Calculated properties

crystal & space group & case & method & remark & result \\
\hline
Sc2Sb2SeTe5 & Cm & sheet, 2 layers & PBE+D3(BJ) & doubtful & electron affinity 4.8 eV \\
rutile-type IrO$_2$ & - & Ga at the Ir position (Ga$_\text{Ir}$), 25% Ga doping, +0.75% biaxial strain in the (001) plane & r²SCAN+rVV10 & doubtful: the average over energy may be far from the value at the Fermi level itself, and can even change the other way & density of electronic states g(E) within roughly 0.4 eV on either side of the Fermi level 0.447 states/eV per atom \\
tetragonal SnSi & I$\bar{4}$m2, tetragonal & - & optB86b-vdW & - & density of electronic states g(E) within roughly 0.4 eV on either side of the Fermi level 0.132 states/eV per atom \\
NbWSe4 & P-6m2 & V substituting for W, 1 in 4 & PET-OMAD-S (machine-learned potential) & doubtful: it includes the strain energy of another functional's geometry & substitution energy E$_{sub}$ -0.6 eV \\